Simulation summary

With DFT (r2SCAN), we obtain for Ba<sub>2</sub>Au<sub>3</sub>Sn<sub>4</sub>Ge [P-4m2] an ε″ (interband, 0.5 eV) of 88, an ε″ (interband, 0.75 eV) of 49, an ε″ (interband, 1 eV) of 27, an ε″ (interband, 1.25 eV) of 22, an ε″ (interband, 1.5 eV) of 17 and an ε″ (interband, 2 eV) of 18.

With DFT (r2SCAN), we obtain for Zn<sub>4</sub>GaAl<sub>5</sub> [C2/m] an ε″ (interband, 0.5 eV) of 108, an ε″ (interband, 0.75 eV) of 61, an ε″ (interband, 1 eV) of 46, an ε″ (interband, 1.25 eV) of 35, an ε″ (interband, 1.5 eV) of 25 and an ε″ (interband, 2 eV) of 16.

Calculations on Mg6Ga5Al [Immm] with DFT (r2SCAN) yield an ε″ (interband, 3 eV) of 13 and an ε″ (interband, 5 eV) of 1.9.

Calculations on Ce<sub>2</sub>YRu<sub>2</sub> [C2/c] with DFT (r2SCAN) yield an ε″ (interband, 3 eV) of 20 and an ε″ (interband, 5 eV) of 9.8.